compound	space group	theory	theoretical band gap [eV]	lab value
tetragonal La₄Sb₃	I4/mmm, tetragonal	GGA-PBEsol	0.00	La4Sb3 (anti-Th3P4 type, I-43d): band gap 0 eV (a metal, no gap)